Calculated properties

Task: estimate the PBE result for CdCu2 in I4/mmm.
Answer: ΔHf 0.06 eV atom⁻¹
Experiment gives CdCu2 (MgZn2 type (C14), P63/mmc) a formation enthalpy of -6.4 kJ/mol (298 K).